Simulation summary

According to r2SCAN, GaN (Pm-3n) has a bulk elastic modulus of 157 GPa. When GaN (wurtzite, P63mc) is measured, the bulk modulus is 204 GPa.